Simulation summary

* (11$\bar{2}$0) facet of α-AlF$_{3}$, ligand transfer F* + AlCl(CH3)2 → CH3* + AlFCl(CH3), which hands CH3 to a top Al atom (originally bonded to 5 F), 1.39 nm^2 surface supercell: rev-vdW-DF2//r2SCAN+rVV10 (remark: not checked against measurements) adsorption energy before reaction (negative if bound) -2.00 eV, reaction energy (from the separated reactants to the separated products) -0.18 eV, reaction energy (from the separated reactants to the adsorbed products, before desorption) -2.19 eV, desorption energy of the gaseous product 2.02 eV